Computed values

compound & case & theory & remark & result \\
\hline
reaction Ru(C2H5)Cp(CO)2* → Ru(C2H5)Cp(CO)* + CO* on Ru(0001) & - & rev-vdW-DF2 & this method puts whole depositions too far uphill & reaction energy (each species adsorbed separately) -0.58 eV \\
the reaction SiI* → I* + Si* on Si-terminated tetragonal MoSi2(112) & - & optB88-vdW//rev-vdW-DF2 & not checked against measurements; the surface itself rearranges & reaction energy (each species adsorbed separately) -0.57 eV \\
porous organosilicate glass (SiCOH) with two methyl groups to three Si (modelled as Si27C18O45H54) & reaction Si-CH3 + H2O → Si-OH + CH4 of one molecule with one Si-CH3 bond, at one 1.84 Å bond picked for a low transition state, with the attacked Si bonded to 3 O and 1 C, and the leaving C to 3 H and 1 Si at angles of 110°, 111° and 111° to the bond & r2SCAN on r2SCAN+rVV10 geometries & the same calculation in r2SCAN+rVV10 missed its lab check on reaction energies; the glass is a bond-switching model; includes a lasting rearrangement of the glass & reaction energy (from the free gas and the empty glass, with the by-product removed to the gas, negative if favourable) -1.23 eV \\
the reaction SiHN(CH3)2* → N(CH3)2* + SiH* on Si-terminated C49-TiSi2(021) (axes a < c < b) & - & RPBE//rev-vdW-DF2 & not checked against measurements & reaction energy (each species adsorbed separately) -0.28 eV \\
dissociation of adsorbed AlH2F into adsorbed AlH2 and F on Rh(111) & - & rev-vdW-DF2 & this method puts whole depositions too far uphill; a bond is so stretched that an adsorbate may be little more than its pieces & reaction energy (each species adsorbed separately) 2.23 eV \\
the reaction CCHCHO* + O* → CCHCO* + OH* on Ir(111) & - & RPBE//rev-vdW-DF2 & not checked against measurements & reaction energy (each species adsorbed separately) 0.04 eV \\
dissociation of adsorbed WO(OH) into adsorbed WO2 and H on W(110) & - & r2SCAN+rVV10//rev-vdW-DF2 & this method puts whole depositions too far uphill & reaction energy (each species adsorbed separately) -0.81 eV \\
amorphous SiO2 with 4.1 OH per nm² & reaction [C4H9O3P]H* + HfI4 → [C4H9O3P]HfI3* + HI at a full inhibitor layer of butylphosphonic acid (bound by BuPO3H2 + OH* → PC4H10O3* + H2O; 3.4 per nm²), 1.45 nm² cell & optB88-vdW//r2SCAN+rVV10 & not checked against measurements; a chelated product may be lower; one patch of a glass that a learned potential made; the slab has a lower form & reaction energy (from the separated reactants to the adsorbed products) -1.79 eV; reaction energy (from the separated reactants to the separated products) -1.15 eV \\
native copper oxide modeled as Cu2O(100) with 5.6 bridging OH nm⁻² & reaction C2H3O2* + H2 → AcOH + H* at a full inhibitor layer of acetic acid (bound by AcOH + OH* → C2H3O2* + H2O; 5.6 per nm²), simulation cell cross-section 1.43 nm² & r2SCAN+rVV10 & this method missed its lab check on layers' densities and losses; the gaseous product is hardly bound there; the reference surface relaxed to a lower form & reaction energy (from the separated reactants to the adsorbed products) 0.47 eV \\
hydrogenation of the surface acac ligand to Hacac* by CH3OH*, leaving CH3O*, on Mo(321) & Hacac: acetylacetone (enol), acac: acetylacetonate & optB88-vdW//rev-vdW-DF2 & not checked against measurements & reaction energy (each species adsorbed separately) -0.55 eV \\
the reaction SiHI2* → SiHI* + I* on Si-terminated ZrSi2(021) (axes c < a < b) & - & optB88-vdW//rev-vdW-DF2 & not checked against measurements & reaction energy (each species adsorbed separately) -0.81 eV \\
decomposition of SiFI* into SiF* and I* over Ni/Si-terminated NiSi(010) (lattice constants ordered b < a < c) & - & RPBE//rev-vdW-DF2 & not checked against measurements & reaction energy (each species adsorbed separately) -0.32 eV \\